Calculated properties

Pb3HgSe2Te2 (Amm2) / GGA-PBEsol / formation energy per atom: -0.3 eV atom⁻¹